Simulation summary

| formula | space group | method | result |
|---|---|---|---|
| Sr2Pd6GeBi | C2/m, No. 12 | r2SCAN | average Bader volume per Sr atom 20.0 Å3; average Bader volume per Pd atom 22.9 Å3; average Bader volume per Ge atom 17.1 Å3; average Bader volume per Bi atom 28.9 Å3 |
| BaCr2Se4 | Pmmn, No. 59 | r2SCAN+rVV10 | average Bader volume per Ba atom 29.8 Å3; average Bader volume per Cr atom 10.7 Å3; average Bader volume per Se atom 32.0 Å3 |
| Ru6PdP4 | P-6m2 | r2SCAN | average Bader volume per Ru atom 13.7 Å3; average Bader volume per Pd atom 15.8 Å3; average Bader volume per P atom 12.5 Å3 |
| Rb4AcPa3O12 | Im-3m, No. 229 | r2SCAN | average Bader volume per Rb atom 24.0 Å3; average Bader volume per Ac atom 20.9 Å3; average Bader volume per Pa atom 15.6 Å3; average Bader volume per O atom 16.1 Å3 |
| La2NbPt3Si4 | P-4m2 | r2SCAN | average Bader volume per La atom 20.4 Å3; average Bader volume per Nb atom 16.2 Å3; average Bader volume per Pt atom 24.3 Å3; average Bader volume per Si atom 14.5 Å3 |
| Sr2RhTaO6 | I4/m | r2SCAN | average Bader volume per Sr atom 15.8 Å3; average Bader volume per Rh atom 11.3 Å3; average Bader volume per Ta atom 8.8 Å3; average Bader volume per O atom 12.3 Å3 |
| ScTa2C3 | Immm, No. 71 | r2SCAN | average Bader volume per Sc atom 8.5 Å3; average Bader volume per Ta atom 10.9 Å3; average Bader volume per C atom 12.7 Å3 |
| Fe2CrSe4 | P-1, No. 2 | r2SCAN | average Bader volume per Fe atom 11.7 Å3; average Bader volume per Cr atom 10.9 Å3; average Bader volume per Se atom 25.9 Å3 |
| C5H15NO6P2 | P-1, No. 2 | r2SCAN+rVV10 | average Bader volume per C atom 9.2 Å3; average Bader volume per H atom 4.8 Å3; average Bader volume per P atom 3.4 Å3; average Bader volume per O atom 18.0 Å3; average Bader volume per N atom 8.5 Å3 |
| Ca3Ga2Ge3 | Cmcm, No. 63 | r2SCAN | average Bader volume per Ca atom 14.8 Å3; average Bader volume per Ga atom 24.5 Å3; average Bader volume per Ge atom 30.2 Å3 |
| SmAu2Si2 | I4/mmm | r2SCAN | average Bader volume per Sm atom 18.5 Å3; average Bader volume per Au atom 21.7 Å3; average Bader volume per Si atom 15.8 Å3 |
| SrPt2AlSi | P4/nmm, No. 129 | r2SCAN | average Bader volume per Sr atom 17.0 Å3; average Bader volume per Pt atom 28.2 Å3; average Bader volume per Al atom 8.1 Å3; average Bader volume per Si atom 13.3 Å3 |
| Nd6Mg23C | Fm-3m | r2SCAN | average Bader volume per Nd atom 26.6 Å3; average Bader volume per Mg atom 24.5 Å3; average Bader volume per C atom 20.2 Å3 |
| NaLa2InSe4 | P2/m | r2SCAN+rVV10 | average Bader volume per Na atom 10.9 Å3; average Bader volume per La atom 22.2 Å3; average Bader volume per In atom 28.8 Å3; average Bader volume per Se atom 38.9 Å3 |
| Ca6ON2F3 | C2/m, No. 12 | r2SCAN | average Bader volume per Ca atom 13.4 Å3; average Bader volume per O atom 17.1 Å3; average Bader volume per N atom 19.9 Å3; average Bader volume per F atom 15.4 Å3 |
| SrAu2Sb | Cmcm, No. 63 | r2SCAN | average Bader volume per Sr atom 18.4 Å3; average Bader volume per Au atom 26.1 Å3; average Bader volume per Sb atom 26.3 Å3 |
| HfRhPdPt | Pmmm, No. 47 | r2SCAN | average Bader volume per Hf atom 11.8 Å3; average Bader volume per Rh atom 16.2 Å3; average Bader volume per Pd atom 15.7 Å3; average Bader volume per Pt atom 18.6 Å3 |
| TiNb3Ga2 | Cmmm, No. 65 | r2SCAN | average Bader volume per Ti atom 11.3 Å3; average Bader volume per Nb atom 17.5 Å3; average Bader volume per Ga atom 18.1 Å3 |
| HfZr2Rh2PdAl3 | Amm2 | r2SCAN | average Bader volume per Hf atom 14.1 Å3; average Bader volume per Zr atom 14.1 Å3; average Bader volume per Rh atom 26.1 Å3; average Bader volume per Pd atom 28.3 Å3; average Bader volume per Al atom 10.7 Å3 |
| Ta2NiAs | Amm2 | r2SCAN | average Bader volume per Ta atom 15.0 Å3; average Bader volume per Ni atom 13.3 Å3; average Bader volume per As atom 17.5 Å3 |
| La2RuIrB2N2 | P-4m2 | r2SCAN | average Bader volume per La atom 19.0 Å3; average Bader volume per Ru atom 15.7 Å3; average Bader volume per Ir atom 18.2 Å3; average Bader volume per B atom 5.5 Å3; average Bader volume per N atom 15.1 Å3 |
| Ba4Cu3Zn | Pmm2, No. 25 | r2SCAN | average Bader volume per Ba atom 38.4 Å3; average Bader volume per Cu atom 32.4 Å3; average Bader volume per Zn atom 34.2 Å3 |
| MgAg3Al | P21/c, No. 14 | r2SCAN | average Bader volume per Mg atom 6.0 Å3; average Bader volume per Ag atom 21.5 Å3; average Bader volume per Al atom 14.6 Å3 |
| TiNbAuZn | Pmmm, No. 47 | r2SCAN | average Bader volume per Ti atom 10.8 Å3; average Bader volume per Nb atom 16.5 Å3; average Bader volume per Au atom 22.9 Å3; average Bader volume per Zn atom 14.8 Å3 |
| MgFe2(PO4)2 | C2/c, No. 15 | r2SCAN+U | average Bader volume per Mg atom 5.1 Å3; average Bader volume per Fe atom 10.7 Å3; average Bader volume per P atom 2.7 Å3; average Bader volume per O atom 14.7 Å3 |
| FeRhPd2Pt2 | Pmc21, No. 26 | r2SCAN | average Bader volume per Fe atom 9.8 Å3; average Bader volume per Rh atom 14.4 Å3; average Bader volume per Pd atom 14.5 Å3; average Bader volume per Pt atom 16.8 Å3 |
| Sr2Cu4AlGe3 | P-4m2, No. 115 | r2SCAN | average Bader volume per Sr atom 17.8 Å3; average Bader volume per Cu atom 17.5 Å3; average Bader volume per Al atom 12.7 Å3; average Bader volume per Ge atom 21.8 Å3 |
| Fe9ZnGe2 | I4/mmm | r2SCAN | average Bader volume per Fe atom 11.5 Å3; average Bader volume per Zn atom 12.0 Å3; average Bader volume per Ge atom 14.7 Å3 |
| Tl2ScPuSe4 | P2/m, No. 10 | r2SCAN+rVV10 | average Bader volume per Tl atom 30.2 Å3; average Bader volume per Sc atom 11.2 Å3; average Bader volume per Pu atom 21.2 Å3; average Bader volume per Se atom 32.3 Å3 |
| Ra(XeF2)5(AsF6)2 | Fmmm, No. 69 | r2SCAN | average Bader volume per Ra atom 26.1 Å3; average Bader volume per As atom 5.0 Å3; average Bader volume per Xe atom 34.4 Å3; average Bader volume per F atom 15.7 Å3 |
| C6H8CdN10S2 | P21/c, No. 14 | r2SCAN+rVV10 | average Bader volume per Cd atom 15.2 Å3; average Bader volume per C atom 9.3 Å3; average Bader volume per N atom 14.5 Å3; average Bader volume per H atom 4.4 Å3; average Bader volume per S atom 28.0 Å3 |
| C16H8Ag2F6N2O4 | C2/c, No. 15 | r2SCAN+rVV10 | average Bader volume per Ag atom 20.2 Å3; average Bader volume per C atom 8.6 Å3; average Bader volume per O atom 15.3 Å3; average Bader volume per N atom 12.4 Å3; average Bader volume per H atom 5.6 Å3; average Bader volume per F atom 14.7 Å3 |